Compound  System  Functional  Remark  Thermochemical onset at 0 K [eV]
gas-phase dissociative electron attachment e⁻ + CF2=CH → CF2⁻ + CH  parent molecule: 2,2-difluorovinyl radical  PBE0-D3(BJ)//ωB97X-D3(BJ)  not checked against measurements  4.98
gas-phase dissociative electron attachment e⁻ + AlCl(OEt) → AlCl + OEt⁻  -  PBE0-D3(BJ)//ωB97X-D3(BJ)  not checked against measurements  1.27
I-atom loss on electron ionization of gaseous MgI(OH) (products: Mg(OH)⁺ + I + 2 e⁻)  -  ωB97M-V//ωB97X-D3(BJ)  not checked against measurements  10.79
dissociative electron ionisation of an isolated Re(OH)₄ molecule into Re(OH)₃⁺, neutral OH and 2 outgoing electrons  -  B2GP-PLYP-D3(BJ)//ωB97X-D3(BJ)  not checked against measurements; a ground state's spin is unsure  10.94
gas-phase dissociative electron attachment e⁻ + Rh(Me-amd)(CO)2 → Rh(CO)2 + Me-amd⁻  Me-amd: N,N'-dimethylacetamidinato  r2SCAN-D4//ωB97X-D3(BJ)  not checked against measurements  2.25
Cl-loss channel forming WCl⁻ in DEA to gaseous WCl₂  -  PBE0-D3(BJ)//ωB97X-D3(BJ)  not checked against measurements; a ground state's spin is unsure  3.14
the gas-phase dissociative ionization e⁻ + YH → Y + H⁺ + 2 e⁻  -  B2GP-PLYP-D3(BJ)//ωB97X-D3(BJ)  not checked against measurements; an atom's spin-orbit lowering may be too small  16.32
the gas-phase dissociative ionization e⁻ + GeMe3(OiPr) → GeMe3⁺ + OiPr + 2 e⁻  -  ωB97M-V//ωB97X-D3(BJ)  not checked against measurements  10.29
dissociative electron ionisation of an isolated MgF(OH) molecule into MgF⁺, neutral OH and 2 outgoing electrons  -  B2GP-PLYP-D3(BJ)//ωB97X-D3(BJ)  not checked against measurements  12.49
the gas-phase ion-pair formation e⁻ + W(N2) → W⁻ + N2⁺ + e⁻  -  CCSD(T)//ωB97X-D3(BJ)  not checked against measurements; includes a large, rough spin-orbit shift; a ground state's spin is unsure  14.99
gas-phase dissociative ionization e⁻ + HNEt2 → CH3CHNHCH2CH3 + H⁺ + 2 e⁻  parent molecule: diethylamine  B2GP-PLYP-D3(BJ)//ωB97X-D3(BJ)  this method's mean absolute error is over its lab check's limit  17.35
reaction RuF₂(CO)(g) + e⁻ → RuF₂(g) + CO⁺(g) + 2e⁻  -  PBE0-D3(BJ)//ωB97X-D3(BJ)  not checked against measurements  15.19